Simulation summary

We ran r²SCAN on diffusion of the Mo vacancy along the coincidence interface of tetragonal MoSi2(110) with N-terminated TiN(111) (periodic interface cell with 4:9 surface cells, 0.1° between the lattices, TiN strain 0.9% × 0.6%) (remark: this method missed its lab check; an idealized interface; not relaxed in its magnetic state) and found that its segregation energy relative to the same defect in bulk MoSi₂ (negative = favourable) is -3.02 eV.